[r²SCAN] ordered SnS0.25Se0.5Te0.25 (R3m), on the lattice of Pb4SSe2Te: avg. NN distance rNN = 2.926 angstrom, average of the 6 shortest interatomic distances from the Sn site = 3.121 angstrom
[PBEsol] Ag1 Br1 Ca1 I5 (P1), on the lattice of SrAgI5Br: avg. NN distance rNN = 2.784 angstrom, average of the 8 shortest interatomic distances from the Ca site = 3.405 angstrom
[r²SCAN] In4Al2As3Sb3 (P3m1), on the lattice of In4Al2P3Sb3: avg. NN distance rNN = 2.594 angstrom, average of the 4 shortest interatomic distances from the As site = 2.606 angstrom
[HSE06] Co1 Ir3 Sb4 Se4 (R3), on the lattice of CoIr3Sb4Te4: avg. NN distance rNN = 2.633 angstrom, average of the 4 shortest interatomic distances from the Se site = 2.644 angstrom
[r²SCAN] In1 N3 Sc1 Y1 (P3m1), -3% biaxial strain in the (0001) plane, other dimensions held: avg. NN distance rNN = 2.276 angstrom, distance from scandium to the closest atom in its first coordination shell = 2.229 angstrom, longest Sc–X distance (X = first-shell neighbor) = 2.276 angstrom
[r²SCAN] ordered AlAs0.25Sb0.75 (R3m), on the lattice of Ga4AsSb3: avg. NN distance rNN = 2.577 angstrom, average of the 4 shortest interatomic distances from the Al site = 2.610 angstrom
[r²SCAN] Ge1 Ta1 Ti2 (Fm-3m), on the lattice of Ti2TaSn: avg. NN distance rNN = 2.843 angstrom, average of the 8 shortest interatomic distances from the Ge site = 2.843 angstrom
[r²SCAN] Sc2 Sn1 (P6_3/mmc), on the lattice of Ti2Sn: avg. NN distance rNN = 2.757 angstrom, mean radius of the first coordination shell around the scandium site = 2.988 angstrom
[r2SCAN+rVV10] GeH (P-3m1), on the lattice of SiH: avg. NN distance rNN = 1.530 angstrom, mean radius of the first coordination shell around the germanium site = 1.530 angstrom
[r²SCAN] cubic rhenium(VI) oxide, +1.5% uniaxial strain along [111], other dimensions held: avg. NN distance rNN = 1.883 angstrom, distance from rhenium to the closest atom in its first coordination shell = 1.883 angstrom, longest Re–X distance (X = first-shell neighbor) = 1.883 angstrom
[r²SCAN] PdAuNiSn2 (P3m1), +1% biaxial strain in the (10-10) plane, other dimensions held: avg. NN distance rNN = 2.669 angstrom, distance from gold to the closest atom in its first coordination shell = 2.686 angstrom, longest Au–X distance (X = first-shell neighbor) = 3.305 angstrom
[r²SCAN] GaAl2Bi3 (Imm2), on the lattice of GaAl2Sb3: avg. NN distance rNN = 2.665 angstrom, average of the 4 shortest interatomic distances from the Bi site = 2.669 angstrom
[HSE06+D3] C3 I1 N1 (P2_1/m), on the lattice of C3BrN: avg. NN distance rNN = 1.341 angstrom, mean radius of the first coordination shell around the iodine site = 1.966 angstrom
[r²SCAN] Mg3 S7 Zn4 (R3m), on the lattice of Mg3Zn4Se7: avg. NN distance rNN = 2.474 angstrom, average of the 4 shortest interatomic distances from the S site = 2.505 angstrom
[HSE06] ordered RbCl0.5Br0.5 (P4/mmm), on the lattice of Cs2ClBr: avg. NN distance rNN = 3.604 angstrom, average of the 6 shortest interatomic distances from the Rb site = 3.604 angstrom
[r²SCAN] Cd1 O6 Te1 Ti1 (P312), on the lattice of MgTiTeO6: avg. NN distance rNN = 1.941 angstrom, average of the 6 shortest interatomic distances from the Cd site = 2.233 angstrom
[r²SCAN] Ag2 Au1 (Cmcm), on the lattice of Ag2In: avg. NN distance rNN = 2.966 angstrom, average of the 12 shortest interatomic distances from the Au site = 2.988 angstrom
[HSE06] ordered Na0.5K0.5In0.5Ga0.5F3 (F-43m), +3% shear strain between [001] and [110]: avg. NN distance rNN = 2.142 angstrom, distance from gallium to the closest atom in its first coordination shell = 1.902 angstrom, longest Ga–X distance (X = first-shell neighbor) = 1.907 angstrom
[r²SCAN] Ag1 N2 Pd1 (R-3m), on the lattice of PdAgO2: avg. NN distance rNN = 2.088 angstrom, average of the 4 shortest interatomic distances from the N site = 2.092 angstrom
[HSE06] Au1 Cl1 Rb2 (Cmcm), +2.4% uniaxial strain along [010], other dimensions held: avg. NN distance rNN = 3.248 angstrom, distance from gold to the closest atom in its first coordination shell = 3.005 angstrom, longest Au–X distance (X = first-shell neighbor) = 3.005 angstrom
[r²SCAN] ordered In1.5Ga0.5BP3 (P3m1), on the lattice of In3GaB2As6: avg. NN distance rNN = 2.324 angstrom, mean radius of the first coordination shell around the phosphorus site = 2.463 angstrom
[r²SCAN] L12 Pt3Sn (Pm-3m), +2% biaxial strain in the (001) plane, other dimensions held: avg. NN distance rNN = 2.875 angstrom, distance from platinum to the closest atom in its first coordination shell = 2.875 angstrom, longest Pt–X distance (X = first-shell neighbor) = 2.903 angstrom
[r²SCAN] As2 Ba1 Lu2 (I4/mmm), on the lattice of BaSc2As2: avg. NN distance rNN = 2.950 angstrom, average of the 4 shortest interatomic distances from the Lu site = 2.789 angstrom
[PBEsol] Ta2O5 (Cmmm), +2.4% shear strain between [100] and [010]: avg. NN distance rNN = 1.932 angstrom, distance from tantalum to the closest atom in its first coordination shell = 1.903 angstrom, longest Ta–X distance (X = first-shell neighbor) = 2.193 angstrom